First-principles data

Within r2SCAN with HSE06 band edges, Al-site Si (SiAl) in Al$_2$Ge$_2$O$_7$ [C2/c, No. 15] (in the growth that favours it most) is found to have a formation energy with Fermi level at valence band top (charge +1) of -2.33 eV and a formation energy with Fermi level at valence band top (charge -1) of 7.65 eV.
Within r2SCAN+rVV10 with HSE06 band edges, interstitial As in Ga2SbAs [I-42d] (in the growth that favours it most) (remark: further charges may be stable) is found to have a formation energy with Fermi level at valence band top (charge +1) of 2.81 eV, a formation energy with Fermi level at valence band top (charge 0) of 3.40 eV and a formation energy with Fermi level at valence band top (charge -1) of 3.84 eV.
K-site Ba (BaK) in KPO$_3$ (potassium metaphosphate) [P2$_1$/c, No. 14] (site 4e at 0.31 0.74 0.9, in the growth that favours it most) was studied in r2SCAN with HSE06 band edges, where its formation energy with Fermi level at valence band top (charge +1) equals -3.39 eV, its formation energy with Fermi level at valence band top (charge 0) equals 2.49 eV and its formation energy with Fermi level at valence band top (charge -1) equals 7.36 eV.
Within r2SCAN with HSE06 band edges, interstitial H in Ca3InP3 [Pnma] (in the growth that favours it most) is found to have a formation energy with Fermi level at valence band top (charge +1) of 0.22 eV, a formation energy with Fermi level at valence band top (charge 0) of 1.86 eV and a formation energy with Fermi level at valence band top (charge -1) of 2.46 eV.
Te-site N (NTe) in CdCu$_2$GeTe$_2$Se$_2$ [C2, No. 5] (in the growth that favours it most) was studied in r2SCAN+rVV10 with HSE06 band edges, where its formation energy with Fermi level at valence band top (charge 0) equals 3.06 eV and its formation energy with Fermi level at valence band top (charge -1) equals 3.09 eV.
Within r2SCAN with HSE06 band edges, O-site Cl (ClO) in RbH$_2$I$_3$O$_9$ [P1, No. 1] (site 1a at 0.0 0.58 0.06, in equilibrium with the phases into which the crystal would decompose) is found to have a formation energy with Fermi level at valence band top (charge +1) of 0.13 eV, a formation energy with Fermi level at valence band top (charge 0) of 2.68 eV and a formation energy with Fermi level at valence band top (charge -1) of 5.40 eV.
Sr-site Na (NaSr) in rock-salt strontium sulfide [Fm$\bar{3}$m, No. 225] (in the growth that favours it most) was studied in r2SCAN+rVV10 with HSE06 band edges (remark: further charges may be stable), where its formation energy with Fermi level at valence band top (charge +1) equals 1.41 eV, its formation energy with Fermi level at valence band top (charge 0) equals 1.17 eV and its formation energy with Fermi level at valence band top (charge -1) equals 1.69 eV.
Br on Te's site in GeNb2Te4 [P21/c] (site 4e at 0.37 0.74 0.12, in the growth that favours it most) was studied in r2SCAN+rVV10 with HSE06 band edges, where its formation energy with Fermi level at valence band top (charge +1) equals 0.93 eV and its formation energy with Fermi level at valence band top (charge 0) equals 1.06 eV.